- Pr4Be3Si3B6 (space group Amm2, No. 38): PBE mass density 5.00 g/cm3, total density of states (TDOS) at EF 0.26 per eV per atom
- SrRu2O6 (space group R32, No. 155): r2SCAN mass density 5.73 g/cm3, E_coh 5.01 eV per atom
- CoF4 (cobalt(IV) fluoride) (space group I41md, No. 109): HSE06 max. atomic moment 0.79 Bohr magnetons, magnetisation μ0M 0.00 T, lowest energy among non-FM spin configurations, referenced to FM 0.0 meV per magnetic atom
- InTaF6 (space group P-31c, No. 163): PBE V/N 26.1 Å³ per atom
- Mn2Fe3F15 (space group C2, No. 5): r2SCAN+U mass density 3.68 g/cm3, signed distance to the hull of all other phases (positive above) 4 meV per atom
- Mn3GaAs (space group P4/nmm): r2SCAN minimum plasma frequency over all directions 2.04 eV, largest principal plasma frequency 2.28 eV, Fermi velocity (RMS average) 2.27 10⁵ m/s, resistivity–MFP product 24.7 10⁻¹⁶ Ω m², best-axis ρλ product 23.5 10⁻¹⁶ Ω m², ρλ along the worst axis 27.5 10⁻¹⁶ Ω m²
- Gd2LuSi2H4 (space group Cmmm): r2SCAN ΔHf -0.73 eV per atom
- Ra4BiAsO (space group P4/nmm, No. 129): r2SCAN V/N 39.0 Å³ per atom